r2SCAN, of the electrons alone, at long wavelengths gives Ti2SnO6 (P4_2/mnm, tetragonal) a birefringence magnitude of 0.149 and a n of 2.416. DFT-r2SCAN gives Mg2PbN (P63/mmc) a K_0 of 69 GPa.